Simulation summary

[SOGGA] Ba2TiFeO6 (space group Fm-3m), neutral Ti vacancy, 40-atom cell: density of states within about 0.4 eV of the Fermi level = 0.455 states/eV per atom, spin polarisation near the Fermi level = 15.26 %, net spin moment of the cell = 11.61 μB, largest spin moment on one atom = 2.206 μB